Calculated properties

interstitial H near the interface of Al2O3 on As-terminated In0.5Ga0.5As(001), 0.3 Å into the amorphous Al2O3 from interface 2, the lower As-terminated (001) face of In0.5Ga0.5As against Al2O3, bonded to 1 O at charge +1, bonded to 2 Al at charge -1
functional: DFT-HSE06
remark: one site in one model; shallow levels aren't counted; includes a wider rearrangement of the stack
charge state stable throughout the band gap of In0.5Ga0.5As: 1 e